Computed values

At the PBE level, rhombohedral La$_{2}$NP (#166) (-0.5% biaxial strain in the (0001) plane) shows a theoretical E$_{gap}$ of 0.00 eV.
At the PBE level, orthorhombic SnHf$_{2}$SiO$_{8}$ (#35) shows a CBM effective mass of 0.47 m_0.
At the PBEsol level, L12 Ni3Mn (Pm-3m) shows a total magnetic moment per atom of 1.13 μ_B/atom. In experiments on Ni3Mn (Pm-3m), the saturation moment per atom is 1.1 μB (Cu3Au type, 0 K, ordered state).
According to PBE, cubic FeAl (#221) (+1.6% biaxial strain in the (001) plane) (remark: without LO-TO splitting) has a highest Γ-point phonon frequency of 339 cm-1.
At the PBE+D3(BJ) level, trigonal ZrSnO$_{4}$ (#164) (+0.75% biaxial strain in the (0001) plane) shows a volume of 14.0 A^3/atom.
At the PBEsol level, tetragonal GeSc$_{2}$Se$_{2}$Te$_{2}$ (#119) (at 2 GPa) shows a volume of 24.7 A^3/atom.
According to r2SCAN+D3(BJ), hexagonal NbReS$_{4}$ (#187) has a ΔH$_{f}$ of -0.88 eV atom⁻¹.
According to MACE-MPA-0 (machine-learned potential), tetragonal Ba$_{2}$CaSn$_{3}$O$_{9}$ (#123) has a C44 of 72.39 GPa, a Poisson's ratio (Voigt–Reuss–Hill average) of 0.257, a speed of sound (longitudinal, polycrystalline) of 6.243 km/s, a v$_{t}$ (polycrystal) of 3.572 km/s and a θ$_{D}$ from the mean sound velocity of 487.5 K.
At the PBE level, Ga4AsP3 (Amm2) (remark: without LO-TO splitting) shows a highest Γ-point phonon frequency of 343 cm-1.
According to MACE-MPA-0 (machine-learned potential), trigonal Co$_{3}$Ti$_{2}$Si$_{4}$ (#164) has a ΔH$_{f}$ of -0.41 eV atom⁻¹.
At the LDA level, trigonal Mg$_{3}$H$_{4}$Se$_{5}$ (#164) (at 4 GPa) shows a theoretical E$_{gap}$ of 2.05 eV.
According to MACE-MPA-0 (machine-learned potential), monoclinic Hf$_{2}$ZrTiN$_{4}$ (#10) (-2% biaxial strain in the (100) plane) has a strain energy of 13.14 meV atom⁻¹ and a mean in-plane normal stress in the tension-positive convention of -9.393 GPa.
At the BLYP level, cubic BaPbTi$_{2}$O$_{6}$ (#225) shows a volume of 13.3 A^3/atom.
At the PBEsol level, GaAl5P2Sb4 (Cm) shows a lattice constant a of 15.48 Å, a b-axis length of 4.179 Å, a lattice constant c of 10.02 Å, a density of 4.015 g/cc, an average nearest-neighbor distance of 2.517 Å and a conventional unit-cell parameter β of 105.9 °.
According to PBEsol, orthorhombic LiAlS$_{2}$ (#47) has a ΔH$_{f}$ of -0.89 eV atom⁻¹.
At the PBEsol level, Ta$_{3}$AlC$_{2}$ MAX phase (+2.4% biaxial strain in the (0001) plane) shows an electronic density of states near the Fermi level (within about 0.4 eV) of 0.273 states/eV per atom, a strain energy of 21.22 meV atom⁻¹ and a mean in-plane normal stress in the tension-positive convention of 9.800 GPa.
According to PBEsol, rhombohedral Zn$_{2}$Sc$_{3}$AlO$_{8}$ (#166) (+2% biaxial strain in the (0001) plane) has a lattice constant a of 6.223 Å, a lattice constant c of 14.44 Å, a density of 4.329 g/cc, an average nearest-neighbor distance of 1.996 Å, a shortest Al nearest-neighbour distance of 1.979 Å and a maximum first-shell bond length around aluminum of 1.979 Å.
At the PBE level, a two-dimensional (2D) nanosheet of InGe$_{2}$SbS$_{5}$ (+3.6% biaxial strain in its plane) (remark: doubtful) shows a reciprocal of the direction-averaged inverse hole effective mass of 0.605 m_0.
According to SCAN, Fe2PtNi9 (P4/mmm) has a volume of 11.0 A^3/atom.
According to PBE+U, monoclinic Ca$_{8}$VGe$_{2}$O$_{14}$ (#5) has a lattice constant a of 18.38 Å, a b-axis length of 5.532 Å, a lattice constant c of 7.049 Å and a conventional unit-cell parameter β of 110.4 °.
At the r²SCAN level, orthorhombic MgCdGa$_{2}$Al$_{2}$O$_{8}$ (#44) (-2% uniaxial strain along [100]) shows a maximum first-shell bond length around oxygen of 2.094 Å and a strain averaged over the two transverse directions of 0.566 %.
According to LDA, rhombohedral MgBi$_{2}$TiO$_{6}$ (#146) (-1.6% biaxial strain in the (0001) plane) has a theoretical E$_{g}$^dir of 2.710 eV.
At the PBE+D3(BJ) level, In4TeSe2S (P3m1) (remark: doubtful: the gap is so narrow that the bands may be inverted) shows a reciprocal of the direction-averaged inverse hole effective mass of 0.192 m_0.
At the r²SCAN level, monoclinic Al$_{4}$N$_{3}$F$_{3}$ (#5) (-2% biaxial strain in the (001) plane) shows a theoretical E$_{g}$^dir of 4.118 eV.
According to HSE06@PBE, a two-dimensional (2D) nanosheet of GeAsSe (+2% uniaxial strain in its plane, at right angles to a shortest lattice vector) has a theoretical E$_{g}$^dir of 2.504 eV.
At the r²SCAN level, CuAu-ordered Ga$_{2}$AsSb shows a volume of 25.7 A^3/atom.
According to PBEsol, tetragonal YScInN$_{3}$ (#107) has a volume of 12.8 A^3/atom.
According to PET-OMat-S (machine-learned potential), cubic PtPdSi (#216) has a volume of 15.7 A^3/atom.
At the LDA level, trigonal TaCrMo$_{4}$N$_{6}$ (#156) shows a total magnetic moment per atom of 0.00 μ_B/atom.
At the PBEsol level, Fe3Pt2Ni3 (P4mm) shows a volume of 12.1 A^3/atom.
At the r²SCAN level, monoclinic SiGe$_{5}$N$_{8}$ (#6) (remark: doubtful) shows a reciprocal of the direction-averaged inverse hole effective mass of 6.478 m_0.
According to LDA, monoclinic YIn$_{2}$N$_{3}$ (#15) (remark: doubtful) has a reciprocal of the direction-averaged inverse hole effective mass of 0.617 m_0.